{"compound": "InAl3As4", "space_group": "P-43m", "system": "Pb on In's site, an ordered alloy, in the growth that favours it most, with chemical potentials relative to the elements of -0.18 eV for Pb and -0.77 eV for In", "method": "r2SCAN with HSE06 band edges", "remark": "not checked against measurements", "formation energy in the +1 charge state with the Fermi level at the valence band maximum [eV]": -0.28, "formation energy in the 0 charge state with the Fermi level at the valence band maximum [eV]": 1.17, "formation energy in the -1 charge state with the Fermi level at the valence band maximum [eV]": 3.04, "defect formation energy E^f for a mid-gap Fermi level [eV]": 0.80}
{"compound": "BiSbTe3", "space_group": "P2/m", "system": "point defect N_Te, ordered alloy, 2n site with mixed 1 Sb / 2 Bi coordination, mean neighbour distance 3.04 Å, growth regime giving the lowest formation energy, N and Te chemical potentials of -1.03 and -0.22 eV referenced to the elemental phases", "method": "r2SCAN+rVV10 with HSE06 band edges", "remark": "an unsure finite-size correction; not checked against measurements", "formation energy in the +1 charge state with the Fermi level at the valence band maximum [eV]": 4.10, "formation energy in the -1 charge state with the Fermi level at the valence band maximum [eV]": 3.42, "defect formation energy E^f for a mid-gap Fermi level [eV]": 3.11}
{"compound": "HfZrO4", "space_group": "Cmmm", "system": "Pd on Hf's site, in the growth that favours it most, with chemical potentials relative to the elements of -0.08 eV for Pd and -9.21 eV for Hf", "method": "r2SCAN with HSE06 band edges", "remark": "the host itself is unstable; the chemical potentials are unsure; not checked against measurements", "formation energy in the 0 charge state with the Fermi level at the valence band maximum [eV]": 1.47, "formation energy in the -1 charge state with the Fermi level at the valence band maximum [eV]": 3.84, "formation energy in the -2 charge state with the Fermi level at the valence band maximum [eV]": 6.41, "formation energy in the -3 charge state with the Fermi level at the valence band maximum [eV]": 10.42, "formation energy in the -4 charge state with the Fermi level at the valence band maximum [eV]": 14.68, "defect formation energy E^f for a mid-gap Fermi level [eV]": 1.11}
{"compound": "Al2SbAs", "space_group": "P-4m2", "system": "point defect Te_Sb, ordered alloy, under the most favorable growth conditions for the defect, Δμ_Te = -0.88 eV and Δμ_Sb = -0.48 eV relative to the elemental phases", "method": "r2SCAN+rVV10 with HSE06 band edges + a hydrogenic model with r2SCAN's band mass", "remark": "not checked against measurements", "formation energy in the 0 charge state with the Fermi level at the valence band maximum [eV]": 0.62}